Simulation summary

| crystal | space group | system | method | remark | result |
|---|---|---|---|---|---|
| W_4 on clean monoclinic WO3(001) | - | lowest-energy geometry found, no chemical reaction with the support | HSE06+D3(BJ)//r²SCAN+rVV10 | the same calculation in r2SCAN+rVV10 missed its lab check; may include a change of the surface itself; an atom lies within the surface; rests on an intact structure that is metastable against reacting with the surface; the program warned about an electronic state | −E_form per atom of the adsorbed cluster, relative to isolated adatoms (positive = stable) -0.28 eV; cohesive energy per atom of the adsorbed cluster, including its bonding to the surface, vs. free atoms (positive = bound) 5.51 eV |
| Ga-Zn-O in the amorphous phase (Ga:Zn at. ratio 2:1) | - | O atom (bonded to 2 Ga and 2 Zn; 3.68 Å from the defect) at an O vacancy with one H 2.5 Å away (charge -1; as H on metal; the missing O was bonded to 2 Ga and 2 Zn; the metals nearest to the vacant site are Zn at 1.6 Å, Ga at 2.1 Å, Ga at 2.2 Å, Zn at 2.4 Å and Ga at 3.6 Å) | DFT-r2SCAN | not checked against measurements; a learned potential made the glass; metals trap two of the electrons; without the cell's charged background, about 0.2 eV higher per unit of positive charge; with the core hole its sign may differ | O 1s XPS binding energy shift (initial-state approximation) referenced to the mean of all O sites in the defect-free film -0.02 eV; ΔEB(O 1s, initial state) with respect to the same site in the defect-free cell -0.08 eV |
| single adatom of Sb at a step of type A (square microfacet) on Re(0001) | - | - | transition-state theory on PBEsol with r²SCAN+rVV10's prefactor | the same calculation in r2SCAN+rVV10 missed its lab check on barriers | Γ_hop per path on the terrace at 25 °C 2.6e+10 s⁻¹; Γ_hop per path on the terrace at 100 °C 5.7e+10 s⁻¹ |
| reaction Ir(C2H4)2(acac)* + O* → Ir(CH3C(O)CHC(CH2)O)(C2H4)2* + OH* on Ir(100) | - | acac: acetylacetonate | rev-vdW-DF2 | this method puts whole depositions too far uphill; a bond is so stretched that an adsorbate may be little more than its pieces | ΔE_rxn (species adsorbed separately) -0.89 eV |
| amorphous In-Ga oxide (In:Ga = 2:1) | - | O atom (bonded to 4 In at 2.14 to 2.25 Å), defect-free, quenched sample 6 | DFT-r2SCAN | such values missed their lab check; a learned potential made the glass; the sign means little, as η is near 1 | NQCC C_Q for ¹⁷O 1.87 MHz; η (EFG) 0.95 |
| amorphous La2Si2O7 | - | one Ne atom, at one cell's lowest site, centred 2.68 Å from the nearest atom of the undisturbed glass, closest contact Ne to O 2.73 Å | r²SCAN+rVV10 | not checked against measurements; a learned potential made the glass | solution energy E_sol (gas-phase reference, negative = bound) -0.12 eV; ZPE correction to E_sol 0.02 eV |
| 4H-SiC | - | complex of substitutional Cl on the C site and substitutional As on the Si site, 4H polytype, charge +2, on the Si site with 4 C at 1.89 to 1.90 Å and the C site with 4 Si at 1.89 Å, atom: Cl with 3 Si at 2.23 to 2.28 Å and 1 As at 2.76 Å, part of the defect | HSE06 ΔSCF on r²SCAN geometries | such values missed their lab check, which had only other elements | Cl 2p BE shift referenced to the chlorine-on-carbon defect with charge +3 -0.89 eV |
| beta-Si3N4 | P6_3/m, #176 | Au interstitial, N_defect = 1e20 cm^-3, charge state +1, free-carrier scattering omitted | r²SCAN + T-matrix and Boltzmann transport | this method missed its lab check on dopants that give free carriers; the defect's scattering is probably a little low; this method makes the pure crystal's conductivity far too high | lattice thermal conductivity perpendicular to the c axis at 300 K 75.7 W/m·K; phonon thermal conductivity parallel to the c-axis at T = 300 K 200 W/m·K |
| gaseous Mo(NMe2) | - | name: (dimethylamido)molybdenum | G0W0@ωB97X-D3(BJ)//ωB97X-D3(BJ) | not checked against measurements | binding energy of the occupied level numbered 1 from the HOMO, degenerate sets counted once 6.3 eV; binding energy of the occupied level numbered 2 from the HOMO, degenerate sets counted once 7.2 eV; binding energy of the occupied level numbered 3 from the HOMO, degenerate sets counted once 7.9 eV; binding energy of the occupied level numbered 4 from the HOMO, degenerate sets counted once 8.1 eV; binding energy of the occupied level numbered 5 from the HOMO, degenerate sets counted once 9.3 eV; binding energy of the occupied level numbered 6 from the HOMO, degenerate sets counted once 11.0 eV |
| a-InGaZnO4 (cooling rate 270 K/ps) | - | In atom (with a share of the trapped electrons; neighbours O at 2.16, 2.28, 2.37 and 2.57 Å; nearest metal Zn at 2.99 Å; 2.62 Å from the defect) at interstitial H (charge -1; as a hydroxyl; nearest metals In at 2.4 Å, In at 2.6 Å, Zn at 2.6 Å, Zn at 2.8 Å and Ga at 2.9 Å) | HSE06 ΔSCF on r²SCAN geometries | not checked against measurements; a learned potential made the glass; it may ionize in a larger cell; metals trap two of the electrons, and in HSE06 such forms are almost never as stable as charge +1; includes a lasting rearrangement of the glass; without the cell's charged background, about 0.2 eV higher per unit of positive charge | In 3d core-level binding energy shift relative to the In average in the defect-free film -0.69 eV |
| initially bare Si0.5Ge0.5(100), with buckled dimers (p(2×2)), after adsorbing 9.8 Cl per nm² | - | 1.23 nm² cell | r²SCAN+rVV10 | a rebuilt layer, which a real surface needn't reach; one random arrangement of the alloy; this method missed its lab check on level shifts | valence band maximum of the slab's upper half relative to vacuum -5.64 eV; LUMO energy of the top half of the slab with respect to the vacuum level -4.54 eV |
| GaN(0001), with three F for every four top Ga atoms | - | recoil ejection of F from the surface, kick along the outward normal to the F atom, which has 1 F-Ga bond to the surface and is outermost, 1.05 nm² cell at 0 K | DFT-r2SCAN | - | pre-recoil F–Ga bond distance between the kicked species and the surface 1.79 Å; QTAIM charge of the kicked F atom prior to the kick -0.74 e; mean Bader charge ⟨q_Ga⟩ of its bonding partners before the recoil 1.73 e |
| wurtzite AlN | P63mc | Y on Al's site next to interstitial N, charge -1, atom: N with 1 N at 1.49 Å, 2 Al at 1.76 to 1.87 Å and 1 Y at 2.19 Å, part of the defect | PBEsol ΔSCF on r²SCAN geometries | such values missed their lab check | N 1s core-electron binding energy shift (ΔCEBE) relative to the pristine lattice -0.80 eV |
| pristine monoclinic HfO2(001) | - | surface Hf atom (bonded to 6 O, and to Cl of the adsorbate; 1.2 Å below the adsorbate-free surface's top heavy atom) beside reacted SiCl4 (split into Cl3Si (on Hf and O) and Cl (on Hf)), coverage = 0.95/nm2 | HSE06 ΔSCF on r²SCAN+rVV10 geometries | its lab check passed, but had no case like this; the surface is metastable, as it has a lower form; includes a rearrangement of the slab; its calibration, in a metal, may not carry over; other products may be lower; less sure for a transition metal in a compound | BE(Hf 4f7/2) relative to E_vac of the surface prior to adsorption (single-line experimental calibration) 22.53 eV |
| unsupported 6-cation-layer (001) slab cleaved from ferroelectric o-ZrO2 (Pca21) | - | polar axis c, 1×2 cell, with 2 × (OH⁻ added on the positive face and H⁺ added on the negative face), doped with 1 Y for Zr and 1 interstitial H per 53 Å² cell, dopants in the middle layers | r²SCAN+rVV10 | not checked against measurements; sensitive to the arrangement of H; the k-mesh can miss a band edge | ionization energy at the positive polar face 6.67 eV; IP on the negative side of the polarization 5.84 eV; Eea (positively polarised face) 2.72 eV; electron affinity of the negative polar surface 1.89 eV; calculated band gap (counting any surface states) 3.95 eV |
| oxidation of the Cd–S bond in the CdS cluster model Cd(OH)(H2O)2-SH by Br2 in aqueous solution | - | extra explicit H2O: 3, etchant: 1 mol/L, reaction type: multistep oxidation | ωB97M-V/SMD//B3LYP-D4 | this method missed its lab check; includes the metal's uptake of water; the metal may hold too few waters | reactant-complex free energy at 25 °C, referenced to the free reactants 8.4 kJ mol⁻¹; Gibbs free energy of Int-1 referenced to reactants at infinite separation, bond whole, no new group besides water on the metal, T = 25 °C -36.1 kJ mol⁻¹; free energy of the second transition state (Br–Br bond breaking, 2 hydrogen transfers) with respect to the isolated reactants at 25 °C -27.6 kJ mol⁻¹; second-intermediate Gibbs free energy relative to the reactant asymptote, with the bond whole and no new group other than water on the metal after the oxidant has split, 25 °C -156.7 kJ mol⁻¹; Gibbs free energy of TS3 (Cd-Br bond formation) relative to the separated reactants at 25 °C -145.0 kJ mol⁻¹; Gibbs energy of the third intermediate relative to the separated reactants (with the bond whole and a new group other than water on the metal after the oxidant has split, 25 °C) -171.3 kJ/mol |
| α-cristobalite SiO2(101) with 4.9 Q³ silanols/nm² | - | C atom (in C7H9O3Ru; bonded to H, O and 2 C; one of 2 alike) of the adsorbed product of the step O-Ru(EtCp)* + O3 → O-Ru(EtCpO3)* (earlier: Ru(EtCp)(dmpd) binds at O-H and loses dmpd as Hdmpd; dmpd = 2,4-dimethylpentadienyl), coverage = 0.61/nm2 | r²SCAN ΔSCF on r²SCAN+rVV10 geometries | its lab check passed, but had no case like this; the product may have lower forms | BE(C 1s) relative to E_vac of the surface prior to adsorption (single-line experimental calibration) 291.90 eV |
| bare c(4×4)β-reconstructed GaAs(001) surface | - | reaction Sb(CH3)3(g) → Sb(CH3)2* + CH3* (dissociative adsorption) at the two atoms of one dimer (bare As and bare As), middle dimer in its block, cell area 1.28 nm² | HSE06-D3(BJ)//r²SCAN+rVV10 | not checked against measurements; one fragment hasn't reached its own site; other bonds change too | ΔE_rxn from the separated reactants to the product -0.01 eV |
| Nb-doped 2H-MoS2 (P63/mmc) with 3.12% of Mo sites substituted (5.8×10²⁰ cm⁻³) | - | layered bulk, neutral dopants in a periodic supercell, undoped r2SCAN+rVV10 lattice parameters, without SOC | TASK on r²SCAN+rVV10 geometries | not checked against measurements | doping-induced valence band edge shift (aligned at the host cores) 0.066 eV; unfolded weight at the valence band edge Ev 97 %; Nb contribution to the valence band maximum 2.5 %; doping-induced conduction band edge shift (aligned at the host cores) 0.023 eV; spectral weight retained by the conduction band edge 97 %; atom-projected weight of Nb at the conduction band edge EC 0.3 % |
| single Au adatom on monolayer h-BN under 3% of biaxial tension | - | - | HSE06//r²SCAN+rVV10 | the same calculation in r2SCAN+rVV10 missed its lab check on barriers | ΔE_hop, easy direction 0.020 eV |
| Ca,Mo-codoped polar orthorhombic ZrO2 (Pca2₁) with 6.25% Ca and 6.25% Mo on the cation sites | - | no applied stress, random alloy modelled by one Zr28Ca2Mo2O64 SQS, single-domain, axis convention: 1 the longest axis, 3 parallel to P on the fluorite-referenced branch | DFT-r2SCAN | not checked against measurements | elastic modulus C11 255 GPa; elastic modulus C22 338 GPa; elastic modulus C33 343 GPa; elastic modulus C23 103 GPa; elastic modulus C13 65 GPa; elastic modulus C12 86 GPa |
| Hf0.5Zr0.5O2 (polar orthorhombic, Pca2_1) co-doped with La on 6.25% and Gd on 6.25% of cation sites, with charge-compensating vacancies on 3.12% of the O sublattice | - | fully relaxed, single Hf14Zr14La2Gd2O62 SQS | DFT (LDA) | not checked against measurements | bulk modulus (Voigt–Reuss–Hill average) 217 GPa; modulus of rigidity (Hill average) 90 GPa |
| non-crystalline In–Ga–Zn oxide with [In]:[Ga]:[Zn] = 2:1:3 | - | O atom (bonded to 3 In; 3.62 Å from the defect) at interstitial H (charge +1; as a hydroxyl; nearest metals In at 2.5 Å, In at 2.6 Å, Ga at 2.6 Å, Zn at 2.7 Å and In at 2.7 Å) | DFT-r2SCAN | not checked against measurements; a learned potential made the glass; without the cell's charged background, about 0.2 eV higher per unit of positive charge; with the core hole its sign may differ | O 1s XPS binding energy shift (initial-state approximation) referenced to the mean of all O sites in the defect-free film -0.29 eV; ΔEB(O 1s, initial state) with respect to the same site in the defect-free cell 0.11 eV |
| 2H-MoS2 | - | complex of substitutional O on the S site and substitutional F on the S site, 2H polytype, at the measured lattice, charge -1, Cs symmetry, local vibrational mode: the 3rd highest of 4 | DFT-HSE06 | may lie within the host's longitudinal optical band | harmonic wavenumber 496 cm-1 |
| N2 O1 Si2 | - | N primary knock-on atom (PKA), Si2N2O-type structure (a > b > c), 3 Si neighbours, 200 atoms, 0 K, knock-on launched ≈3° from one of its bond directions, towards that neighbour, 3° off the nearest bonded-neighbour direction, 167° to the c axis, 0.1 Å impact parameter with the Si atom 1.7 Å ahead, single 74 eV recoil | r²SCAN molecular dynamics | - | potential energy relative to the perfect crystal at 26.08 fs 29.72 eV; potential energy relative to the perfect crystal at 38.86 fs 35.43 eV; potential energy relative to the perfect crystal at 58.28 fs 46.12 eV; potential energy relative to the perfect crystal at 88.49 fs 48.41 eV; potential energy relative to the perfect crystal at 130.7 fs 41.46 eV; potential energy relative to the perfect crystal at 195.63 fs 37.23 eV |
| breakdown of AlH2(CH3) already adsorbed on Al/Ru-terminated RuAl(110) into AlH2* and CH3* | - | - | optB88-vdW//rev-vdW-DF2 | the same calculation in rev-vdW-DF2 missed its lab check; the barrier may be far too high, as the path may not begin at the reactant's lowest pose; no saddle, as the path falls straight to the products | barrier along the proposed path, relative to the gas-phase reactant -2.59 eV |
| A-La2O3 | - | complex of substitutional Sr on the La site and substitutional Si on the La site, charge +1, spin 1/2, about C1 symmetry, nucleus: La with 7 O at 2.34 to 2.77 Å, 2.77 Å from the atom with the most spin | r²SCAN on HSE06 geometries | a lower, rearranged state exists | Voronoi atomic spin population ρ -0.006 electrons |
| Ni2Al3 | P-3m1 | Pt on Ni's site | PBEsol on r²SCAN geometries | not checked against measurements | Pt impurity formation energy, referenced to bulk Pt and bulk Ni -0.72 eV |
| cubic intermetallic PtAl2 | Fm-3m, #225 | fluorite structure, uniaxial compression along [110], other stress components relaxed | DFT-r2SCAN | - | relative volume change at 0.8% compressive strain -0.2 %; relative volume change at 2% compressive strain -0.5 %; relative volume change at 4% compressive strain -0.9 %; relative volume change at 5% compressive strain -1.0 % |
| substitutional W on an Ga site with added H near the amorphous HfO2/amorphous InGaZnO4 interface | - | in the amorphous InGaZnO4, 1.4 Å away from interface 1 | HISS | one site in one model; includes a wider rearrangement of the stack; not checked against measurements | binding energy Eb referenced to an isolated H atom, positive for a bound state, with the defect charge unchanged at +3 1.80 eV; binding energy Eb referenced to an isolated H atom, positive for a bound state, with the defect charge unchanged at +2 2.60 eV |
| gas-phase ion-pair formation e⁻ + V(NtBu)F3 → V(NtBu)F2⁺ + F⁻ + e⁻ | - | - | PBE0-D3(BJ)//ωB97X-D3(BJ) | not checked against measurements | thermochemical reaction threshold ΔE(0 K) 10.36 eV |
| magnesium oxide (MgO) | - | complex of substitutional Ga on the Mg site and substitutional Ga on the Mg site, charge +1, spin 1/2, about C2v symmetry, nucleus: O with 5 Mg at 2.08 to 2.12 Å and 1 Ga at 2.16 Å, 2.16 Å from the atom with the most spin, mean of 2 alike | DD-PBE0 on HSE06 geometries | this charge is never the stable one | isotropic ¹⁷O hyperfine constant A_iso -128 MHz; ¹⁷O anisotropic HFCC A_aniso (A∥ = A_iso + 2A_aniso) -11.2 MHz; ¹⁷O CQ -1.18 MHz; Voronoi atomic spin population ρ 0.078 electrons |